First-principles data

* C diffusion along the coincidence interface of Cu(111) with C-terminated 3C-SiC(-1-1-1), matched at 13:9 surface cells, rotated by 13.9°, SiC strained by -1.4% and -1.4%: PBEsol (remark: the same calculation in r2SCAN missed its lab check; an idealized interface) substitutional C energy relative to the most stable C site there 0.06 eV, interstitial C energy relative to the most stable C site there 0.00 eV
* ZrO2(-111) (monoclinic, hydroxylated, bridging OH at 4.5 nm⁻²), surface O atom (bonded to H and Zr, and to Zn of the adsorbate; 0.4 Å above the adsorbate-free surface's top heavy atom) beside intact adsorbed ZnEt2, coverage 0.75 per nm²: r2SCAN on r2SCAN+rVV10 geometries (remark: a bond of the surface opens) Bader effective charge of oxygen in the ground state -1.28 e, O Bader charge (core-hole state, incl. hole charge) -0.82 e